Q: What does EAM (force field) give for L10 CuNi (P4/mmm) (biaxial ε∥ = +3%, (100) plane)?
A: The strain energy per atom is 18.52 meV per atom and the ⟨σ∥⟩ (tension positive) is 8.255 GPa.

Q: What does MACE-MPA-0 (machine-learned potential) give for tetragonal CuGd2O4 (I4/mmm) (+3% (001) biaxial strain, out-of-plane dimension fixed)?
A: The strain energy per atom is 28.16 meV per atom and the ⟨σ∥⟩ (tension positive) is 10.79 GPa.

Q: What does PET-OMAD-S (machine-learned potential) give for tetragonal TiHfSr2O6 (P4/mmm) (biaxial ε∥ = +1.5%, (110) plane)?
A: The strain energy per atom is 6.497 meV per atom and the ⟨σ∥⟩ (tension positive) is 5.271 GPa.

Q: What does MACE-MPA-0 (machine-learned potential) give for orthorhombic Ni2Pd (Immm) ([001] axis strained uniaxially by +1.5%)?
A: The strain energy per atom is 1.181 meV per atom and the tension-positive uniaxial stress is 1.923 GPa.

Task: estimate the PET-OMat-S (machine-learned potential) result for rhombohedral Cu6Au (R-3m) ([0001] axis strained uniaxially by -1%).
Answer: strain energy per atom 0.640 meV per atom and tension-positive uniaxial stress -1.584 GPa

Task: estimate the SevenNet-l3i5 (machine-learned potential) result for ScPb2SbO6 (Fm-3m) (+1.5% biaxial strain in the (001) plane).
Answer: strain energy per atom 5.197 meV per atom and ⟨σ∥⟩ (tension positive) 3.938 GPa

Q: What does MACE-MPA-0 (machine-learned potential) give for rhombohedral ordered Sn0.1Si0.4Ge0.5 (R3m) (biaxial ε∥ = -3%, (0001) plane)?
A: The strain energy per atom is 18.73 meV per atom and the ⟨σ∥⟩ (tension positive) is -4.496 GPa.

Q: What does DFT (PBEsol) give for monoclinic AlGa5N6 (Cm) (+1.6% (001) biaxial strain, out-of-plane dimension fixed)?
A: The strain energy per atom is 7.573 meV per atom and the ⟨σ∥⟩ (tension positive) is 6.728 GPa.

Task: estimate the MACE-MPA-0 (machine-learned potential) result for tetragonal ordered Si0.5Ge0.25Sn0.25 (P-4m2) (+1.5% (001) biaxial strain, out-of-plane dimension fixed).
Answer: strain energy per atom 4.961 meV per atom and ⟨σ∥⟩ (tension positive) 2.060 GPa

Task: estimate the r2SCAN meta-GGA result for Ti2IrPdSi4 (Pm) (+3% biaxial strain in the (001) plane, other dimensions held) (remark: doubtful).
Answer: strain energy per atom 23.35 meV per atom

Q: What does PET-MAD-S 1.6 (machine-learned potential) give for hexagonal Mo2Hf2CN3 (P-6m2) ([11-20] axis strained uniaxially by +1.5%)?
A: The strain energy per atom is 2.877 meV per atom and the tension-positive uniaxial stress is 5.494 GPa.

Q: What does DFT (PBEsol) give for tetragonal ordered Hf0.5Zr0.5O2 (P-4m2) ([110] axis strained uniaxially by +2%)?
A: The strain energy per atom is 5.772 meV per atom and the tension-positive uniaxial stress is 8.716 GPa.